{"compound": "HfNb8", "space_group": "I4/mmm", "system": "on the lattice of Nb8V", "method": "PBEsol", "density of states within about 0.2 eV of the Fermi energy [states/eV per atom]": 1.408}
{"compound": "AlB2N3", "space_group": "P63mc", "system": "at 8 GPa", "method": "PET-OMAD-S (machine-learned potential)", "atomic volume [Å^3/atom]": 7.2}
{"compound": "Mg3ZnSe4", "space_group": "R-3m", "method": "PET-OMAD-S (machine-learned potential)", "elastic constant C44 [GPa]": 38.34, "Poisson's ratio (Hill)": 0.263, "isotropic aggregate V_P [km/s]": 4.939, "aggregate shear-wave velocity V_S [km/s]": 2.801, "θ_D from the mean sound velocity [K]": 343.1}
{"compound": "Ni5Hf", "space_group": "Cmmm", "system": "-1.5% biaxial strain in the (100) plane", "method": "HISS", "atomic volume [Å^3/atom]": 11.6}
{"compound": "CaGeF4", "space_group": "Amm2", "method": "PBEsol", "atomic volume [Å^3/atom]": 13.8}
{"compound": "CoBi2O6", "space_group": "P-31m", "system": "+2.4% uniaxial strain along [0001], other dimensions held", "method": "PBEsol", "remark": "doubtful: two programs disagree under PBEsol", "magnetic moment [μB per atom]": 0.34}
{"compound": "Li2RbF3", "space_group": "Immm", "method": "HISS", "calculated bandgap energy [eV]": 10.60}
{"compound": "InAgCu3", "space_group": "Cm", "system": "at 20 GPa", "method": "LDA", "remark": "doubtful: it relaxed to a cell whose proportions differ from the given one's by over 8%", "atomic volume [Å^3/atom]": 12.4}
{"compound": "V4InAlC2", "space_group": "P-6m2", "method": "r2SCAN", "formation energy [eV per atom]": -0.53}
{"compound": "Zn5Au", "space_group": "P-62m", "method": "PBEsol", "density of states within about 0.2 eV of the Fermi energy [states/eV per atom]": 0.173, "VRH shear modulus G [GPa]": 53.13, "Hill Young's modulus E_H [GPa]": 137.9, "elastic constant C11 [GPa]": 190.2, "elastic constant C12 [GPa]": 62.32, "elastic constant C13 [GPa]": 88.46}
{"compound": "2H-NbSe2", "system": "+3% shear strain between [1-100] and [0001]", "method": "r2SCAN+D3(BJ)", "remark": "without LO-TO splitting", "top zone-centre optical mode [1/cm]": 301}
{"compound": "Al4Au4Sc2YLa", "space_group": "C2/m", "method": "PET-OMAD-S (machine-learned potential)", "VRH shear modulus G [GPa]": 42.60, "Hill Young's modulus E_H [GPa]": 110.6, "Poisson's ratio (Hill)": 0.299, "isotropic aggregate V_P [km/s]": 4.211, "aggregate shear-wave velocity V_S [km/s]": 2.256, "θ_D from the mean sound velocity [K]": 276.1}
{"compound": "HfTiSb", "space_group": "P4/nmm", "method": "r2SCAN", "electrical resistivity at 300 K [μΩ·cm]": 24.6}
{"compound": "CdScLaLi", "space_group": "F-43m", "method": "PET-OMat-S (machine-learned potential)", "isotropic aggregate V_P [km/s]": 3.501, "aggregate shear-wave velocity V_S [km/s]": 1.697, "θ_D from the mean sound velocity [K]": 191.4}
{"compound": "Al7Ru", "space_group": "P4/mmm", "method": "BEEF-vdW", "density of states within about 0.2 eV of the Fermi energy [states/eV per atom]": 0.412}
{"compound": "TiHfCr4", "space_group": "F-43m", "method": "LDA", "density of states within about 0.2 eV of the Fermi energy [states/eV per atom]": 0.574}
{"compound": "AgRb4CsO2Te", "space_group": "P4/mmm", "method": "AM05", "calculated bandgap energy [eV]": 1.40}
{"compound": "Si5C", "space_group": "Imm2", "method": "r2SCAN", "a [angstrom]": 3.556, "lattice constant b [angstrom]": 10.82, "c [angstrom]": 5.096, "density [g/cm3]": 2.582, "mean nearest-neighbor separation [angstrom]": 2.063, "average nearest-neighbor distance for silicon atoms [angstrom]": 2.094}
{"compound": "Ba2ScAuO6", "space_group": "Fm-3m", "method": "PET-MAD-S 1.6+D3(BJ) (machine-learned potential)", "remark": "without LO-TO splitting", "top zone-centre optical mode [1/cm]": 692}
{"compound": "HfNi2Si2", "space_group": "I4/mmm", "method": "r2SCAN", "density of states within about 0.2 eV of the Fermi energy [states/eV per atom]": 0.496, "unscreened plasma energy averaged over polarisation directions [eV]": 5.494, "free-carrier plasma energy in the ab plane [eV]": 4.774, "free-carrier plasma energy in the c direction [eV]": 6.706, "(ρλ)_avg over directions [10⁻¹⁶ Ω m²]": 9.701, "product of resistivity and electron mean free path in the ab plane [10⁻¹⁶ Ω m²]": 11.85}
{"compound": "K6B2Sb3As", "space_group": "P1", "method": "PBEsol", "formation energy [eV per atom]": -0.18}
{"compound": "Mn2CdZnO4", "space_group": "I-42m", "method": "PBEsol", "remark": "not the ground state", "density of states within about 0.2 eV of the Fermi energy [states/eV per atom]": 0.211, "electron spin polarization in an energy window around E_F [%]": 85.42, "maximum site-projected spin moment [μ_B]": 4.012}
{"compound": "TiHfAsP", "space_group": "P63mc", "method": "PBEsol", "atomic volume [Å^3/atom]": 17.0}
{"compound": "Be3As2", "space_group": "P63/mmc", "method": "PET-OMat-S (machine-learned potential)", "atomic volume [Å^3/atom]": 15.5}